Crystal, Space group, Theory, Remark, Formation enthalpy [eV per atom]
HfTi₂Ag₂NiAl₃, "Amm2, orthorhombic", DFT (PBEsol), -, -0.31
VTaO₄, "F222, orthorhombic", r2SCAN meta-GGA, not the ground state, -2.87
Ga₆Si₅, "R3̄c, rhombohedral", PET-MAD-S 1.6 (machine-learned potential), -, 0.17
Ca4TaNbN6, C2, DFT (PBEsol), -, -1.32
CsRb₃Au₂Bi₂, "Pm, monoclinic", DFT (PBEsol), -, -0.39
Ta₃Cu₂, "I4/mmm, tetragonal", SevenNet-l3i5 (machine-learned potential), -, 0.05
TiRhNiCu, Pmmm, DFT (PBEsol), -, -0.50
LaAgMgIn₄, "P4/mmm, tetragonal", SOGGA, -, -0.30